Computed values

(B, F) co-doped rutile TiO2 with 1 B replacing Ti and 1 F replacing O in 8 formula units, relaxed to zero stress, lowest-energy configuration sampled, SG P1 by r2SCAN+rVV10 (remark: not checked against measurements) -> mean bond length of B 1.389 Å, shortest bond of B 1.369 Å, effective coordination number of B 3, largest displacement of B from its ideal site 1.12 Å, mean bond length of Ti 1.936 Å, shortest bond of Ti 1.780 Å
w-BN with a 180° domain wall on (11-20), armchair inversion domain boundary, +4% biaxial strain perpendicular to the c axis by r2SCAN+rVV10 -> mean bond length of B (inside a domain) 1.603 Å, mean bond length of B (at the wall) 1.596 Å, mean bond length of B (at the moving wall's transition state) 1.590 Å